Computed values

Crystal; Space group; Method; Result
CuCd₂GaSe₄ (copper cadmium gallium selenide); Pmn2₁, no. 31; PBEsol; "onset of strong absorption (10 per μm) 1.901 eV; reflectance at 589 nm 30.67 %; refractive index at 589 nm 3.300; refractive index at 193 nm 1.885; extinction coefficient at 193 nm 2.057"
aluminum sulfide (Al₂S₃); Pna2₁, no. 33; DD-r²SCANH; "onset of strong absorption (10 per μm) 4.491 eV; reflectance at 589 nm 17.97 %; refractive index at 589 nm 2.472; extinction coefficient at 589 nm 0.000; refractive index at 193 nm 3.391; extinction coefficient at 193 nm 1.204"